Calculated properties

When C2H4N8O2Rb2 (P21/c) is calculated with r2SCAN+rVV10, the gap slope with pressure is -86.7 meV/GPa, the theoretical gap slope with log volume is 2.08 eV, the theoretical least direct gap slope with log volume is -0.44 eV and the hydrostatic bulk modulus is 24.0 GPa.
When FeBi25O40 (No. 195) is calculated with r2SCAN+U, the gap slope with pressure is -4.6 meV/GPa, the theoretical gap slope with log volume is 0.28 eV, the log moment slope with log volume is 0.01 and the hydrostatic bulk modulus is 59.8 GPa.